DFT results

| crystal | case | functional | remark | result |
|---|---|---|---|---|
| OH-terminated amorphous HfO2 (6.7 OH nm⁻²) | reaction OH* + Si(nBu)(OH)3 → C4H11O3Si* + H2O (Si(nBu)(OH)3 = butyltrihydroxysilane), surface cell area 1.19 nm², p = 10 Pa | transition-state theory on rev-vdW-DF2//r²SCAN+rVV10 | this method missed its lab check on sticking probabilities; a lower path may exist; one patch of a glass that a learned potential made; with estimated vibrations | log10(net TOF / s⁻¹) at 150 °C, without competing reactions 4.3; log10(net TOF / s⁻¹) at 250 °C, without competing reactions 4.3; log10(net TOF / s⁻¹) at 350 °C, without competing reactions 4.2; log10(net TOF / s⁻¹) at 450 °C, without competing reactions 4.0 |
| dicobalt hexacarbonyl tert-butylacetylene adsorbed on bare Mo(110) | coverage 0.65 per nm², intact | r²SCAN+rVV10 | partly dissociated, with a bond stretched by over 18% | deformation energy of the substrate 1.69 eV; deformation energy of the adsorbate 10.64 eV; interaction energy of the deformed adsorbate and surface -21.55 eV; non-local dispersion part of the adsorption energy -1.61 eV |
| the gas-phase dissociative electron attachment e⁻ + SiMe3(CH2tBu) → SiMe3 + CH2tBu⁻ | - | PBE0-D3(BJ)//ωB97X-D3(BJ) | not checked against measurements | thermodynamic energy threshold E_thr at 0 K 3.62 eV |
| amorphous-phase InGaZnO4 | O atom (bonded to 1 In, 1 Ga and 1 Zn; 3.49 Å from the defect) at interstitial H (charge -1; as H on metal; nearest metals Zn at 1.7 Å, Zn at 1.7 Å, Zn at 2.6 Å, Zn at 2.8 Å and Zn at 3.3 Å) | r²SCAN | such values missed their lab check; a learned potential made the glass; usually not the lowest form at this charge; includes a lasting rearrangement of the glass | NQCC C_Q for ¹⁷O 4.91 MHz; quadrupolar asymmetry 0.67 |
| amorphous InGaZnO_x (In/Ga/Zn molar ratio 1/4/1) | Ga atom (neighbours O at 1.85, 1.86, 1.86 and 2.00 Å; nearest metal In at 3.15 Å; 2.04 Å from the defect) at an O vacancy (charge +1; the missing O was bonded to 3 Ga; nearest metals Ga at 1.8 Å, Ga at 2.0 Å, Ga at 2.2 Å, Zn at 2.9 Å and Ga at 2.9 Å) | r²SCAN | a learned potential made the glass; it may ionize in a larger cell; this form is never the stable one in HSE06 | s contribution to the local spin moment in the PAW sphere 0.008 electrons; p-orbital spin population in the atom's PAW sphere 0.003 electrons; d contribution to the atomic spin moment inside the PAW sphere 0.000 electrons |
| OH-terminated amorphous SiO2 (4.1 OH nm⁻²) | reaction O-H* + Zr(NMe2)4 → O-Zr(NMe2)3* + HNMe2 (Zr(NMe2)4 = tetrakis(dimethylamido)zirconium) at a full inhibitor layer of (dimethylamino)trimethylsilane (bound by SiMe3(NMe2) + H* → SiC3H9* + C2H7N; 2.8 per nm²), less one molecule per cell,, surface cell area 1.45 nm², p = 10 Pa | transition-state theory on optB88-vdW//r²SCAN+rVV10 | not checked against measurements; from a constrained structure, not a true saddle; one patch of a glass that a learned potential made; the slab has a lower form; with estimated vibrations | Arrhenius activation energy at 250 °C, relative to the adsorbed state 0.28 eV; base-10 logarithm of the unimolecular rate constant from the adsorbed state in s⁻¹ at 250 °C 7.1; log10 of the back-reaction rate constant in s⁻¹ at 250 °C 1.1; log10 of the reaction probability per surface collision at 250 °C -2.9 |
| β-Si3N4(0001) slab terminated by 6.0 NH2 and 6.0 NH per square nanometer of surface | C atom (in C5H13O2Si; bonded to 2 H, C and Si) of the adsorbed product of the step N-H* + Si(nPr)(OMe)3 → N-Si(nPr)(OMe)2* + MeOH, adsorbed at a surface density of 0.67 × 10¹⁴ per cm² | HSE06 ΔSCF on r²SCAN+rVV10 geometries | its lab check passed, but had no case like this; the product may have lower forms | C 1s binding energy (referenced to the vacuum level of the adsorbate-free surface, calibrated to one measured line) 288.53 eV |
| electron-induced loss of a singly charged oxygen cation from gas-phase RuOCl4 leaving neutral RuCl4 and 2 free electrons | - | ωB97M-V//ωB97X-D3(BJ) | not checked against measurements; a ground state's spin is unsure | thermodynamic energy threshold E_thr at 0 K 16.68 eV |
| gas-phase reaction TiCl3(NH2) → TiCl3 + NH2 | - | PBE0-D3(BJ) | not checked against measurements | enthalpy of bond dissociation at 298 K 320.0 kJ/mol; ΔrS(298 K, 1 bar) 144 J/(mol K) |
| monoclinic ZrO2 | H–H defect pair (H_i–H_i), charge +1, spin 1/2, about C1 symmetry, nucleus: Zr with 7 O at 2.04 to 2.32 Å, 4.0 Å from the atom with the most spin | PBEsol on HSE06 geometries | not checked against measurements; this charge is never the stable one | e²qQ/h (⁹¹Zr) -28.0 MHz |
| fluorinated α-Al2O3(0001), with 15.3 bridging F per nm² | 1.37 nm² supercell | r²SCAN+rVV10 | - | valence band maximum of the slab relative to vacuum -9.32 eV; absolute conduction band edge energy of the slab (vacuum scale) -1.61 eV |
| adsorbate-free Ru(0001) | surface Ru atom (bonded to 9 Ru, and to Cl of the adsorbate; level with the adsorbate-free surface's top heavy atom; one of 6 alike) beside reacted GaCl3 (split into ClGa (on Ru) and 2 × Cl (on Ru)), adsorbed at a surface density of 0.99 × 10¹⁴ per cm² | PBEsol ΔSCF on r²SCAN+rVV10 geometries | its lab check passed, but had no case like this; other products may be lower | Ru 3d5/2 core-level binding energy (CLBE, Fermi-level reference, aligned to one measured peak) 279.78 eV; Ru 3d5/2 relative binding energy (substrate line set to zero) -0.22 eV |